CsKPt3Se4 (Fmm2)
functional: DFT-HSE06
average distance from Cs to its 15 nearest neighbors: 3.941 Å